First-principles data

formula; space group; functional; shear modulus G [GPa]; elastic modulus (E) [GPa]
CoIr2; P63/mmc; DFT (r2SCAN); 189; 472
tetragonal Sc2IF5; P4/mmm, no. 123; DFT (r2SCAN); 35; 91
rhombohedral Ho2W3O12; R-3c, no. 167; DFT (r2SCAN); 16; 43
cubic BaZn4S5; P213, no. 198; r2SCAN+rVV10; 24; 63